Computed values

Nb2OF8 (P2/c)
functional: r2SCAN+rVV10
elastic tensor component C11: 23.2 GPa
elastic tensor component C12: 7.9 GPa
elastic tensor component C13: 18.7 GPa
elastic tensor component C22: 32.1 GPa
elastic tensor component C23: 7.6 GPa
elastic tensor component C33: 32.7 GPa

EuFe4Al8 (I4/mmm)
functional: r2SCAN
elastic tensor component C11: 255 GPa
elastic tensor component C12: 23.1 GPa
elastic tensor component C13: 34.3 GPa
elastic tensor component C33: 248 GPa
elastic tensor component C44: 65.3 GPa
elastic tensor component C66: 67.1 GPa

BaDy2NiO5 (Immm)
functional: r2SCAN+U
elastic tensor component C11: 295 GPa
elastic tensor component C12: 56.3 GPa
elastic tensor component C13: 116 GPa
elastic tensor component C22: 285 GPa
elastic tensor component C23: 74.1 GPa
elastic tensor component C33: 258 GPa

C (Fmmm)
functional: r2SCAN+rVV10
remark: elastically unstable
elastic tensor component C11: 1095 GPa
elastic tensor component C12: 189 GPa
elastic tensor component C13: -2.1 GPa
elastic tensor component C22: 1098 GPa
elastic tensor component C23: -7.3 GPa
elastic tensor component C33: 41.1 GPa

Sr4Ga3 (P-3)
functional: r2SCAN
elastic tensor component C11: 39.5 GPa
elastic tensor component C12: 19.3 GPa
elastic tensor component C13: 19.4 GPa
elastic tensor component C33: 32.9 GPa
elastic tensor component C44: 18.3 GPa
elastic tensor component C14: -0.1 GPa

MgPd2Cu (P4/mmm)
functional: r2SCAN
elastic tensor component C11: 226 GPa
elastic tensor component C12: 61.4 GPa
elastic tensor component C13: 127 GPa
elastic tensor component C33: 143 GPa
elastic tensor component C44: 83.5 GPa
elastic tensor component C66: 33.7 GPa

LiCu(SO4)F (C2/c)
functional: r2SCAN
elastic tensor component C11: 134 GPa
elastic tensor component C12: 53.6 GPa
elastic tensor component C13: 27.1 GPa
elastic tensor component C22: 228 GPa
elastic tensor component C23: 29.9 GPa
elastic tensor component C33: 65.5 GPa

ZnFeF5 (P-1)
functional: r2SCAN+U
elastic tensor component C45: -13.4 GPa
elastic tensor component C46: 4.9 GPa
elastic tensor component C56: -20.5 GPa

K2C4O2S2·2H2O (P21/c)
functional: r2SCAN+rVV10
elastic tensor component C46: 3.2 GPa

MgPt2Si (Cmcm)
functional: r2SCAN
elastic tensor component C11: 162 GPa
elastic tensor component C12: 130 GPa
elastic tensor component C13: 129 GPa
elastic tensor component C22: 232 GPa
elastic tensor component C23: 106 GPa
elastic tensor component C33: 352 GPa

C24H16Cd2N14O6 (P-1)
functional: r2SCAN+rVV10
elastic tensor component C11: 32.3 GPa
elastic tensor component C12: 14.8 GPa
elastic tensor component C13: 10.2 GPa
elastic tensor component C22: 33.7 GPa
elastic tensor component C23: 6.3 GPa
elastic tensor component C33: 28.9 GPa

C11H17NO2 (P21)
functional: r2SCAN+rVV10
elastic tensor component C44: 7.3 GPa
elastic tensor component C55: 8.9 GPa
elastic tensor component C66: 5.2 GPa
elastic tensor component C15: 0.8 GPa
elastic tensor component C25: -2.2 GPa
elastic tensor component C35: 1.1 GPa

C10H18Cu2N4O10 (P-1)
functional: r2SCAN+rVV10
elastic tensor component C44: 13.3 GPa
elastic tensor component C55: 22.8 GPa
elastic tensor component C66: 7.4 GPa
elastic tensor component C14: -1.9 GPa
elastic tensor component C15: 10.9 GPa
elastic tensor component C16: -6.7 GPa

Sr2Ag3Au2 (C2/m)
functional: r2SCAN
elastic tensor component C44: 27.0 GPa
elastic tensor component C55: 15.3 GPa
elastic tensor component C66: 26.5 GPa
elastic tensor component C15: -4.9 GPa
elastic tensor component C25: -5.9 GPa
elastic tensor component C35: 2.1 GPa

Tm(OH)2Cl (P21/m)
functional: r2SCAN+rVV10
elastic tensor component C44: 32.6 GPa
elastic tensor component C55: 21.3 GPa
elastic tensor component C66: 60.1 GPa
elastic tensor component C15: -17.4 GPa
elastic tensor component C25: 9.8 GPa
elastic tensor component C35: -5.3 GPa

KSrB5O9 (P21/c)
functional: r2SCAN
elastic tensor component C11: 150 GPa
elastic tensor component C12: 29.6 GPa
elastic tensor component C13: 31.2 GPa
elastic tensor component C22: 56.3 GPa
elastic tensor component C23: 30.4 GPa
elastic tensor component C33: 79.1 GPa